{"formula": "acetic acid adsorbed on Si(100)-(2×1), with one H on each dimer atom", "case": "adsorbed as the whole molecule, 0.85 per square nanometre", "xc": "r²SCAN+rVV10", "remark": "not checked against measurements; at best metastable, as a reacted form is lower in r2SCAN+rVV10", "E_slab+ads − E_slab − E_ads,free [eV]": -0.36}
{"formula": "amorphous Al2O3 surface at a coverage of 7.2 OH per nm²", "case": "surface O atom (bonded to 2 Al, and to Ti of the adsorbate; 1.8 Å below the adsorbate-free surface's top heavy atom) beside intact adsorbed TiBr4, θ = 0.90 nm⁻²", "xc": "HSE06 ΔSCF on r²SCAN+rVV10 geometries", "remark": "its lab check passed, but had no case like this; one small patch, and a learned potential made the glass; the surface is metastable, as it has a lower form; partly dissociated, with a bond stretched by over 18%; a bond of the surface opens", "O 1s core-electron binding energy (CEBE) from the adsorbate-free substrate's vacuum level on a scale anchored to one measured line [eV]": 535.52, "O 1s BE shift from the substrate signal [eV]": -0.48}
{"formula": "a-SiO2 with a surface OH coverage of 4.1 per nm²", "case": "full inhibitor layer of (3-aminopropyl)triethoxysilane (bound by APTES + H* → SiC7H18NO2* + C2H6O), in-plane cell area 1.45 nm², areal density of 1.4 molecules/nm²", "xc": "r²SCAN+rVV10", "remark": "this method missed its lab check on layers' densities and losses; one patch of a glass that a learned potential made; the slab has a lower form", "mean ΔEr per molecule [eV]": -1.34, "reaction energy of re-inserting the least stable molecule into the layer [eV]": -1.35}
{"formula": "fcc Cu symmetric tilt Σ5 (210)/[001] GB with C solute", "case": "areal solute density 1/0.86 nm⁻²", "xc": "RPBE", "remark": "the same calculation in r2SCAN missed its lab check", "energy change on moving the solute from an interstitial site in bulk Cu to the most stable segregation site [eV]": -0.53}
{"formula": "a (110) superlattice of rock-salt MgO and BeO", "case": "4 and 2 cation planes in turn, stress-free", "xc": "LDA", "remark": "not checked against measurements", "energy with respect to 0.667 rock-salt MgO + 0.333 wurtzite BeO [meV per formula unit]": 212.0}
{"formula": "N2H4 adsorbed on clean Ge(100)-(2×2), primitive cell, buckled dimers", "case": "adsorbed as the whole molecule, 0.78 per square nanometre", "xc": "r²SCAN+rVV10", "deformation energy of the surface [eV]": 0.09, "molecular deformation energy on adsorption [eV]": 0.14, "interaction energy of the deformed adsorbate and surface [eV]": -1.68, "change in nonlocal dispersion energy on adsorption [eV]": -0.20, "ΔZPVE upon adsorption [eV]": 0.08, "highest adsorbate harmonic frequency [1/cm]": 3497}
{"formula": "interstitial H near the interface of SiO2 on the polar faces of 4H-SiC", "case": "1.5 Å into the amorphous SiO2 from interface 2, the C face, (000-1), of 4H-SiC against SiO2, bonded to 2 O at charge +1, bonded to 1 O at charge -1", "xc": "HSE06", "remark": "one site in one model; shallow levels aren't counted; includes a wider rearrangement of the stack; the H stays a proton, with its electrons on the stack's own atoms; its depth differs with its charge", "favored charge state with the Fermi energy at the 4H-SiC VBM [e]": 1, "stable charge state at the CBM of 4H-SiC [e]": -1}
{"formula": "amorphous InGaZnO4 of low density (4.75 g/cm³)", "case": "O atom (of a hydroxyl; neighbours Ga at 1.92 Å (which has 4 O), In at 2.15 Å (5 O); H at 0.973 Å; 0.97 Å from the defect) at interstitial H (charge +1; as a hydroxyl; nearest metals Ga at 2.6 Å, In at 2.8 Å, Ga at 2.9 Å, Zn at 3.0 Å and Zn at 3.4 Å)", "xc": "r²SCAN ΔSCF", "remark": "a learned potential made the glass; without the cell's charged background, about 0.2 eV higher per unit of positive charge", "core-electron binding energy shift ΔCEBE of O 1s from the O mean in the defect-free film [eV]": 1.99}
{"formula": "cubic Laves phase ScNi2", "case": "r2SCAN-relaxed structure", "xc": "PBEsol + Boltzmann transport with a constant mean free path", "remark": "the same calculation in r2SCAN missed its lab check", "Hall carrier concentration nH at 295 K (from the magnitude of the mean RH) [×10²² cm⁻³]": 7.97, "Hall mobility per nm of mean free path at 295 K [cm² V⁻¹ s⁻¹]": 0.542}
{"formula": "GaSb", "case": "Si interstitial defect, best-case growth conditions for incorporation, μ_Si = 0 eV with the elemental standard state as zero", "xc": "r²SCAN+rVV10 with HSE06 band edges", "remark": "an unsure finite-size correction; a lower state may be missing; the defect may not keep this charge in a larger cell; not checked against measurements", "formation energy at the VBM for charge state -2 [eV]": 5.72}
{"formula": "the reaction CH3C(C)N* → CH3CC* + N* on Al/Ni-terminated NiAl(110)", "xc": "RPBE//rev-vdW-DF2", "Ea from the adsorbed reactant [eV]": 1.20}
{"formula": "e + Si(SiH3)F2 → SiH3 + SiF2+ + 2e (dissociative ionization, gas phase)", "xc": "CCSD(T)//ωB97X-D3(BJ)", "remark": "not checked against measurements", "thermochemical onset at 0 K [eV]": 11.92}
{"formula": "monoclinic HfO2, space group P21/c, with La on 6.25% and Mo on 3.12% of cation sites", "case": "zero stress, one Hf29La2MoO64 special quasirandom structure (SQS)", "xc": "PBEsol", "mean static relative permittivity at constant strain": 20.1, "lowest eigenvalue of the clamped static dielectric tensor": 16.1, "intermediate principal clamped static permittivity ε^S": 20.8, "highest principal static k value at fixed strain": 23.4}
{"formula": "amorphous indium-zinc oxide (1:1 In:Zn)", "case": "H atom (of a hydroxyl; nearest O at 0.990 and 1.66 Å; its O has Zn at 2.02 Å (which has 4 O), In at 2.21 Å (6 O), Zn at 2.27 Å (5 O)) at interstitial H (charge +1; as a hydroxyl; nearest metals Zn at 2.4 Å, In at 2.5 Å, Zn at 2.6 Å, In at 2.6 Å and In at 2.7 Å)", "xc": "HSE06 on r²SCAN geometries", "remark": "such values missed their lab check, which had only other elements; a learned potential made the glass", "C_Q(²H) [MHz]": 0.215, "EFG asymmetry parameter η": 0.08}
{"formula": "the gas-phase dissociative ionization e⁻ + Rh(OMe) → Rh⁺ + OCH3 + 2 e⁻", "xc": "ωB97M-V//ωB97X-D3(BJ)", "remark": "not checked against measurements; an atom's spin-orbit lowering may be too small", "thermochemical onset at 0 K [eV]": 9.78}
{"formula": "bare Ru(0001)", "case": "W atom (in F3W; bonded to 3 F, and to 2 Ru of the surface) of the adsorbed product of the step WF4* → WF3* + F* (earlier: WF6 dissociates at its bond to F, then the fragment gives F to the face), coverage 0.99 per nm²", "xc": "RPBE ΔSCF on r²SCAN+rVV10 geometries", "remark": "its lab check passed, but had no case like this; its calibration, in a metal, may not carry over; the product may have lower forms; less sure for a transition metal in a compound", "Fermi-referenced W 4f7/2 XPS binding energy calibrated to a single measured peak [eV]": 32.46}
{"formula": "the product complex of the gas-phase abstraction VOCl3 + SiH3 → VOCl2 + SiH3Cl", "case": "doublet", "xc": "PW6B95-D3(BJ)//ωB97X-D3(BJ)", "remark": "not checked against measurements", "ΔH_298 with respect to the isolated reactants [kJ mol⁻¹]": -219.0}
{"formula": "CH3C(CH)O(ads) → CH3CCH(ads) + O(ads) on CoAl(110) with mixed Al/Co termination", "xc": "RPBE//rev-vdW-DF2", "remark": "not checked against measurements", "reaction energy relative to isolated adsorbed species, without coadsorbate interactions [eV]": -0.85}
{"formula": "In-Ga-Zn oxide (amorphous, 2:2:1 metal atomic ratio)", "case": "In atom (bonded to 5 O at 2.09 to 2.22 Å), quenched structure 4, no defects", "xc": "LAK on r²SCAN geometries", "remark": "such values missed their lab check, which had only other elements; a learned potential made the glass", "nuclear quadrupole interaction constant C_Q(¹¹⁵In) [MHz]": 122}
{"formula": "In-Ga-Zn oxide (amorphous, 1:1:2 metal atomic ratio)", "case": "In atom (neighbours O at 2.10, 2.13, 2.15, 2.21 and 2.38 Å; nearest metal Zn at 3.00 Å; 2.2 Å from the defect) at an O vacancy (charge +1; the missing O was bonded to 1 In and 2 Zn; nearest metals Zn at 1.7 Å, Zn at 2.2 Å, In at 2.2 Å, Zn at 2.8 Å and In at 3.2 Å)", "xc": "LAK on r²SCAN geometries", "remark": "a learned potential made the glass; it may ionize in a larger cell; this form is never the stable one in HSE06", "atomic s spin population ρs in the PAW sphere [electrons]": 0.021, "α minus β p-electron population in the atom's PAW sphere [electrons]": 0.015, "spin-up minus spin-down d occupation in the atom's PAW sphere [electrons]": 0.007}
{"formula": "180° polarization domain wall with (110) as its wall plane in ferroelectric tetragonal BaTiO3", "case": "-0.5% biaxial strain, ⊥ Ps", "xc": "r²SCAN+rVV10", "remark": "not checked against measurements", "ΔP (across the wall) [μC cm⁻²]": 75.1, "wall-normal expansion [pm]": 1, "largest Bloch-like polar displacement in the wall [Å]": 0.05}
{"formula": "the reaction star-C4* → CCC* + C* on Al-terminated γ-TiAl(110)", "case": "star-C4: three bare carbon atoms around a fourth", "xc": "harmonic transition-state theory on RPBE//rev-vdW-DF2", "lg(k_fwd/s⁻¹) at 200 °C": 2.1, "lg(k_fwd/s⁻¹) at 300 °C": 4.1, "lg(k_fwd/s⁻¹) at 400 °C": 5.5, "log10 of the backward rate constant in site⁻¹ s⁻¹ at 300 °C and unit coverages": -0.2}
{"formula": "tmm adsorbed on Mo(111)", "case": "tmm: trimethylenemethane", "xc": "optB88-vdW//rev-vdW-DF2", "remark": "the same calculation in rev-vdW-DF2 missed its lab check", "formation energy (reference species: CH4(g), H2(g)) [eV]": 2.21}
{"formula": "GaAs", "sg": "F-43m, #216", "case": "substitutional Si on the As site at the As-core vacancy-type Frank partial, b = 1/3⟨111⟩, ξ = ⟨110⟩, SF plane (111), best core geometry from the search, supercell length 16.0 Å per defect along the line", "xc": "r2SCAN", "dNN(Si), bulk, q = -1 [Å]": 2.37, "q_Löwdin(Si), bulk, defect charge -1 [e]": -0.07}